Calculated properties

cubic Cs4Na3CeF12 (space group Im-3m) by HSE06 hybrid DFT → calculated band gap 0.0 eV
hexagonal Y9Mg4Ir (space group P6_3/mmc) by r2SCAN meta-GGA → calculated band gap 0.0 eV
monoclinic Sm(CN2)Cl (space group P2_1/m) by HSE06 hybrid DFT (remark: 4f levels left out) → calculated band gap 4.6 eV
Th4SeS3 (space group Cmmm) by HSE06 hybrid DFT → calculated band gap 0.0 eV
monoclinic Rb2PbIn2O6 (space group C2/m) by HSE06 hybrid DFT → calculated band gap 3.1 eV
triclinic C22H34Al2N2 (space group P-1) by HSE06 hybrid DFT → calculated band gap 3.6 eV
orthorhombic Fr2PdP2 (space group Cmcm) by HSE06 hybrid DFT → calculated band gap 1.4 eV
monoclinic FrAl5S8 (space group C2/m) by HSE06 hybrid DFT → calculated band gap 2.9 eV
tetragonal BaMgAsF (space group P4/nmm) by HSE06 hybrid DFT → calculated band gap 2.2 eV
orthorhombic TbPS (space group Pnma) by HSE06 hybrid DFT (remark: 4f levels left out) → calculated band gap 0.9 eV
monoclinic Sr2NpTiO6 (space group C2/m) by r2SCAN meta-GGA → calculated band gap 1.4 eV
triclinic C9H7CrNO3 (space group P-1) by HSE06 hybrid DFT → calculated band gap 4.0 eV
Rb2Rh2NpS6 (space group C2/m) by HSE06 hybrid DFT → calculated band gap 2.1 eV
CaVF5 (space group C2/c) by HSE06 hybrid DFT → calculated band gap 3.7 eV
cubic CuSbSe (space group P2_13) by HSE06 hybrid DFT → calculated band gap 0.0 eV
hexagonal RaYbSi4N7 (space group P6_3mc) by r2SCAN meta-GGA → calculated band gap 0.5 eV